Calculated properties

## orthorhombic Fe3PtPd2Ni2 (Amm2, No. 38), ε_biax = +1% in the (010) plane
DFT-PBEsol results
a: 2.658 Å
unit-cell parameter b: 14.59 Å
lattice constant c: 5.244 Å
ρ: 11.32 g/cm³
average nearest-neighbor distance ⟨d_NN⟩: 2.512 Å
shortest Fe nearest-neighbour distance: 2.455 Å